Calculated properties

According to PBEsol on r2SCAN geometries, interstitial Rh in amorphous Ga2O3 (charge +3, Fermi level at mid-gap, mean over cells' lowest sites) (remark: not checked against measurements; a learned potential made the glass) has an insertion energy relative to bulk Rh of 0.85 eV and a solution energy referenced to the isolated Rh atom of -5.83 eV. At the HSE06 on r2SCAN geometries level, an O atom (bonded to 3 In and 1 Ga; 2.53 Å from the defect) at an O vacancy holding one H (charge +1; as H on metal; the missing O was bonded to 1 In and 2 Ga; nearest metals Ga at 1.7 Å, In at 2.2 Å, Ga at 2.4 Å, In at 3.2 Å and Ga at 3.6 Å) in indium gallium oxide (amorphous, 1 In per 2 Ga) (remark: such values missed their lab check; a learned potential made the glass) shows an oxygen-17 quadrupolar coupling C_Q of 4.17 MHz. According to r2SCAN, a F–F defect pair (F_O–F_O) in sinoite (Si2N2O) (in its lowest form at each charge) (remark: the pair may not be bound; not checked against measurements) has a trace of the relaxation volume tensor for q = +2, E_F at the VBM of -2.5 Å³, a defect relaxation volume in charge state +2 at E_F = E_CBM of 18.8 Å³, a formation energy shift per percent of tensile biaxial (001) strain, q = +2, at E_F = E_V of 74 meV/% and a formation energy change per unit tensile strain under [100] uniaxial stress, q = +2, E_F at the valence band maximum of 101 meV/%. According to rev-vdW-DF2, an interstitial O atom in the subsurface layers of the Co/Si-terminated CoSi(100) slab (the most weakly bound atom of an adsorbed layer of 5.1 O atoms/nm² (4 per cell), with the others left on the surface, most stable site up to 2.15 Å deep) has a maximum displacement d_max of any host atom in response to all O in the supercell of 1.08 Å and a total host strain energy E_strain from all O atoms in the cell of 2.77 eV. According to HSE06 on r2SCAN geometries, α-Ga2O3:Ta (R-3c) with Ta_Ga on 6.25% of Ga sites, 2.6×10²¹ cm⁻³ (periodic array of neutral dopants, at the undoped r2SCAN lattice, no spin-orbit coupling) (remark: not checked against measurements; dopant states pin the Fermi level, so the carrier count is an estimate) has a conduction band velocity normalized to the undoped band's at the level one electron per dopant would reach (corrected for the dopant array's band folding) of 0.89, a conduction-band spectral weight after unfolding, at the energy one electron per impurity atom would reach of 85 %, a proportion of conduction-band wavefunction weight on Ta sites at E_F assuming one electron per dopant of 7.9 % and a host CB weight on the substitution site before doping (at E_F for one electron per dopant) of 3.2 %. At the r2SCAN level, Ta solute at the Σ13 (431)/[-111] symmetrical tilt grain boundary of fcc Cu (substituting for Cu 1.6 Å from the boundary plane, one solute atom per 0.98 nm²) (remark: this method missed its lab check) shows a solute segregation energy, referenced to a substitutional site in bulk Cu (negative values favour segregation) of -0.59 eV. At the r2SCAN on HSE06 geometries level, an In–N defect pair (In_Hf–N_O) in monoclinic HfO2 (#14) (charge +3, spin 1/2, on the O site with 3 Hf at a mean 2.08 Å, about C1 symmetry, nucleus: O with 1 N at 1.34 Å, 2 Hf at 2.23 to 2.50 Å and 1 In at 2.25 Å, 1.34 Å from the atom with the most spin) shows a nuclear quadrupole coupling constant of ¹⁷O of -11.3 MHz and a ∫(ρ↑ − ρ↓) dV over the atom's Voronoi cell of 0.169 electrons. According to binary-encounter-Bethe (BEB) theory on G0W0 levels//ωB97X-D3(BJ), gaseous In(SH) (name: (sulfanyl)indium) (remark: not checked against measurements) has an electron-impact ionisation rate coefficient for Maxwellian electrons at kT = 2 eV of 7.3e-16 m³/s, an electron-impact ionisation rate coefficient for Maxwellian electrons at kT = 3 eV of 4.4e-15 m³/s, an electron-impact ionisation rate coefficient for Maxwellian electrons at kT = 5 eV of 2.1e-14 m³/s and an electron-impact ionisation rate coefficient for Maxwellian electrons at kT = 10 eV of 8.6e-14 m³/s.